a-In–Ga–Zn–O with cation ratio In:Ga:Zn = 5:1:3, O atom (bonded to 2 In and 1 Ga; 2.91 Å from the defect) at an O vacancy holding two H (charge 0; as two H on metals; the missing O was bonded to 3 In and 1 Zn; nearest metals In at 1.9 Å, In at 2.5 Å, In at 2.5 Å, Zn at 2.6 Å and In at 3.6 Å) by r2SCAN (remark: such values missed their lab check; a learned potential made the glass) -> quadrupole coupling C_Q of ¹⁷O 5.22 MHz, field-gradient asymmetry η 0.47
amorphous InGaZnO4 of low density (5.24 g/cm³), O atom (neighbours Zn at 1.85 Å (which has 3 O), Ga at 1.90 Å (5 O), Ga at 1.95 Å (4 O); 3.53 Å from the defect) at an O vacancy (charge 0; the missing O was bonded to 1 In, 1 Ga and 1 Zn; nearest metals Ga at 1.5 Å, In at 1.9 Å, Zn at 3.0 Å, Zn at 3.4 Å and Zn at 3.7 Å) by HSE06 on r2SCAN geometries (remark: such values missed their lab check; a learned potential made the glass) -> quadrupole coupling C_Q of ¹⁷O 6.03 MHz, field-gradient asymmetry η 0.11